Calculated properties

compound, symmetry, system, method, calculated largest gap near EF [eV], calculated energy gap between occupied and unoccupied states [eV]
SnZr3O8, P-43m, "Hf_Zr defect, 1 of 12 replaced", DD-r2SCANH, 6.374, 6.374
WNiLaNaO6, P21/m, "Mn_Na defect, 1 of 4 replaced", r2SCAN, 2.079, 0.000